DFT results

With harmonic transition-state theory on r2SCAN+rVV10//rev-vdW-DF2, we obtain for the bond-breaking step (CH3)3CNH2* → CH3C(CH2)(CH3)NH2* + hydrogen adatom on molybdenum (110) with a preadsorbed C6H6 density of 1.7 nm⁻² (1.75 nm² of surface per periodic cell) (remark: the same calculation in rev-vdW-DF2 missed its lab check on clean surfaces' barriers; any barrier to entering the layer is left out; may be too fast, as any rise to the separated fragments isn't counted) a log10 of the reaction probability per collision from the gas (300 °C, if the layer doesn't block it) of 0.0.

Calculations on the C54-TiSi2(111) surface step TiBr4(a) → TiBr3(a) + Br(a) (Si-terminated, 3.7 N(CH3)2/nm² preadsorbed) (1.36 nm² of surface per periodic cell) with harmonic transition-state theory on r2SCAN+rVV10//rev-vdW-DF2 (remark: the same calculation in rev-vdW-DF2 missed its lab check on clean surfaces' barriers; the surface itself rearranges; the layer rearranges into a higher form than its reference, and a lower one may exist; the barrier may be far too high, as the top wasn't joined to the reactant; no saddle, as the path falls straight to the products; may be too fast, as any rise to the separated fragments isn't counted) yield a log10 of the reaction probability per collision from the gas (300 °C, if the layer doesn't block it) of -10.1.

Calculations on the reaction Ir(EtCp)(CO)2* → Ir(EtCp)(CO)* + CO* on Ir(111) precovered with 5.6 CO per nm² (1.61 nm² of surface per periodic cell) with harmonic transition-state theory on rev-vdW-DF2 (remark: this method missed its lab check on clean surfaces' barriers; any barrier to entering the layer is left out; may be too fast, as any rise to the separated fragments isn't counted) yield a log10 of the reaction probability per collision from the gas (300 °C, if the layer doesn't block it) of 0.0.

With harmonic transition-state theory on RPBE//rev-vdW-DF2, we obtain for Cl elimination from adsorbed IrCl3 to adsorbed IrCl2 on Si-terminated IrSi(011) (lattice axes b < a < c) carrying 8.3 I/nm² (1.57 nm² of surface per periodic cell) (remark: the layer rearranges into a higher form than its reference, and a lower one may exist; any barrier to entering the layer is left out; only an estimate, as no saddle converged; may be too fast, as any rise to the separated fragments isn't counted) a log10 of the reaction probability per collision from the gas (300 °C, if the layer doesn't block it) of -8.7.

With harmonic transition-state theory on RPBE//rev-vdW-DF2, we obtain for the reaction Ru(EtCp)2* → Ru(EtCp)* + (EtCp)* on Ru(10-15) precovered with 11.8 H per nm² (1.69 nm² of surface per periodic cell) (remark: may be too fast, as any rise to the separated fragments isn't counted) a log10 of the reaction probability per collision from the gas (300 °C, if the layer doesn't block it) of -23.4.

With harmonic transition-state theory on optB88-vdW//rev-vdW-DF2, we obtain for the bond-breaking step CH3CH2OH* → CH2CH2OH* + hydrogen adatom on rhodium (111) with a preadsorbed CH2CHCH2 density of 3.0 nm⁻² (1.01 nm² of surface per periodic cell) (remark: the same calculation in rev-vdW-DF2 missed its lab check on clean surfaces' barriers; any barrier to entering the layer is left out) a log10 of the reaction probability per collision from the gas (300 °C, if the layer doesn't block it) of -6.2.

With harmonic transition-state theory on RPBE//rev-vdW-DF2, we obtain for the reaction Cu(hfac)(vtms)* → Cu(CF3C(O)CC(CF3)O)(vtms)* + H* on Al-terminated θ-CuAl2(001) precovered with 5.5 C2H5 per nm² (1.83 nm² cell, hfac: hexafluoroacetylacetonate, vtms: vinyltrimethylsilane, SiC5H12) (remark: the surface itself rearranges; the layer rearranges into a higher form than its reference, and a lower one may exist; any barrier to entering the layer is left out; may be too fast, as any rise to the separated fragments isn't counted) a log10 of the reaction probability per collision from the gas (300 °C, if the layer doesn't block it) of -64.5.

Calculations on the HCl* → Cl* + H* elementary step on the (112) facet of tetragonal WSi2 (Si termination, 8.0 Cl/nm² precoverage) (1.24 nm² of surface per periodic cell) with harmonic transition-state theory on RPBE//rev-vdW-DF2 (remark: the layer has a lower arrangement that the search missed; the surface itself rearranges; counts from the reactant's rearranged layer; may include a further rebuilding of the surface) yield a log10 of the reaction probability per collision from the gas (300 °C, if the layer doesn't block it) of -11.4.

Calculations on SiH2I2(a) → SiHI2(a) + H(a) on Si-terminated t-MoSi2(112) predosed to a coverage of 14.5 F atoms/nm² (1.24 nm² of surface per periodic cell) with harmonic transition-state theory on r2SCAN+rVV10//rev-vdW-DF2 (remark: the same calculation in rev-vdW-DF2 missed its lab check on clean surfaces' barriers; the layer has a lower arrangement that the search missed; the surface itself rearranges; the layer rearranges into a higher form than its reference, and a lower one may exist; may include a further rebuilding of the surface) yield a log10 of the reaction probability per collision from the gas (300 °C, if the layer doesn't block it) of -11.2.

Calculations on the decomposition of SiH3CH3* to SiH2CH3* + H* over silicon-terminated TaSi2(10-12) with preadsorbed iodine (6.5 atoms/nm²) (1.53 nm² of surface per periodic cell) with harmonic transition-state theory on r2SCAN+rVV10//rev-vdW-DF2 (remark: the same calculation in rev-vdW-DF2 missed its lab check on clean surfaces' barriers; the barrier may be far too high, as the path may not begin at the reactant's lowest pose; the surface itself rearranges; the layer rearranges into a higher form than its reference, and a lower one may exist; the search may have missed a lower arrangement of the layer; the barrier may be far too high, as the top wasn't joined to the reactant; getting through the layer probably has a higher barrier; no saddle, as the path falls straight to the products) yield a log10 of the reaction probability per collision from the gas (300 °C, if the layer doesn't block it) of -13.7.

With harmonic transition-state theory on rev-vdW-DF2, we obtain for the reaction SiH2I2* → SiHI2* + H* on Si-terminated NbSi2(10-12) precovered with 7.8 CH3 per nm² (1.53 nm² of surface per periodic cell) (remark: this method missed its lab check on clean surfaces' barriers; the surface itself rearranges; the layer rearranges into a higher form than its reference, and a lower one may exist; may include a further rebuilding of the surface; any barrier to entering the layer is left out) a log10 of the reaction probability per collision from the gas (300 °C, if the layer doesn't block it) of -10.3.

Calculations on the elementary step AlH(CH3)2* → AlH(CH3)* + CH3* on NiAl(110) (Al/Ni termination) precovered with 3.7 Cp per nm² (1.64 nm² of surface per periodic cell) with harmonic transition-state theory on r2SCAN+rVV10//rev-vdW-DF2 (remark: the same calculation in rev-vdW-DF2 missed its lab check on clean surfaces' barriers; the barrier may be far too high, as the path may not begin at the reactant's lowest pose; any barrier to entering the layer is left out) yield a log10 of the reaction probability per collision from the gas (300 °C, if the layer doesn't block it) of 0.0.